With hybrid DFT (HSE06), we obtain for the (1 0 0) face of Rb2PdH4 (space group I4/mmm, no. 139) (6.0 Å slab) an E_vac − E_VBM of 5.28 eV.

Calculations on V3Mo (space group Cmcm, no. 63) with r2SCAN+D3(BJ)-ATM yield a DOS near EF (about ±0.2 eV) of 1.277 states/eV per atom.